{"compound": "monoclinic hafnium oxide", "space_group": "#14", "system": "ruthenium at the hafnium position, net spin moment: 2 μB for charge +2, 3 μB for charge +1", "method": "HSE06 hybrid DFT", "remark": "a lower electronic state was found; from an extrapolated curve; such values missed their lab check", "Franck–Condon shift d_FC in charge state +2, from the geometry of charge state +1 [eV]": 1.20, "S (q = +2, from the q = +1 geometry)": 32}